First-principles data

Compound  Space group  System  Method  Remark  Hole mass (harmonic mean over directions) [m_e]
La4SeSO12  #5  -  PBE+D3  doubtful  3.304
SnHfGe4Si2O16  #8  -  r2SCAN+rVV10  -  1.455
TiAsCl  #156  -  rev-vdW-DF2  -  1.683
ordered In0.75Ga0.25Se  -  sheet  AM05  -  3.869
ordered GeS0.5Se0.5  #11  sheet, 1 layer  rev-vdW-DF2  -  0.287
scandium indium oxide ScInO3  #148  -  RPBE  -  1.895
ordered InSe0.75S0.25  #8  -  r2SCAN+D3(BJ)  -  0.263
ZrHf3S4Se4  #156  sheet, 2 layers  PBE+D3(BJ)  -  0.207
CdPbCs2Br5Cl  #123  -  PBE  -  0.343
SnHfZrPb3O9  #6  -  PBE  -  0.740
SnPbSTe  #160  -  revTPSS  doubtful: the gap is so narrow that the bands may be inverted  0.200
lead titanium chloride PbTiCl6  #146  sheet, 2 layers  LDA  -  1.569
α-molybdic oxide  -  sheet, 2 layers  vdW-DF-cx  -  1.188
Na2GeS3  #36  -  rSCAN  -  1.344
molybdenum tungsten oxide Mo2WO9  #164  -  r2SCAN  doubtful  1.671
ordered Sb2Se0.75S2.25  #6  -  LDA  -  0.868
MoW3S8  R3m  sheet, 2 layers  r2SCAN+D3(BJ)  -  0.976
Ag10P2S8I3Cl  Cm  -  PBEsol  doubtful  1.234
sodium vanadium bismuth oxide Na2VBiO6  #146  -  mBJ  doubtful  2.616
cadmium titanium chloride CdTiCl6  #5  -  LAK  doubtful  1.898
MoSeTe  #164  -  rev-vdW-DF2  -  1.268
hexagonal LiO  P63/mmc  -  PBE+D3(BJ)  -  2.658
sulphur  #152  -  LDA  doubtful: it relaxed to a cell whose proportions differ from the given one's by over 8%  0.553
Ge4S2SeTe  Pm  -  LDA  -  0.369